Calculations on TaWTe₄ [#8] with r2SCAN+rVV10 yield an elastic stiffness constant C44 of 43.7 GPa, an elastic stiffness constant C55 of 18.3 GPa, an elastic stiffness constant C66 of 33.6 GPa, an elastic stiffness constant C15 of -1.2 GPa, an elastic stiffness constant C25 of -2.1 GPa and an elastic stiffness constant C35 of -38.6 GPa.

With DFT (r2SCAN), we obtain for MnAu₇In₂Sb₂ [#139] a 3d-projected electron count per Mn site in the occupied bands of 5.4, a Mn 3d-band center vs. EF (occupied states) of -3.75 eV, a 5d-projected electron count per Au site in the occupied bands of 9.7, an Au 5d-band center vs. EF (occupied states) of -4.96 eV, a 5s-projected electron count per In site in the occupied bands of 1.5 and an In 5s-band center vs. EF (occupied states) of -5.22 eV.

With r2SCAN+rVV10, we obtain for C13H8ClNO3 [P-1] a magnitude of CQ(Cl) of 71.0 MHz and a highest NQR transition frequency for Cl of 35.6 MHz.

With DFT (r2SCAN), we obtain for Zr₃RhPt₂In₂Al [#38] a real permittivity ε′ at 633 nm of 11 and an ε″(633 nm) of 25.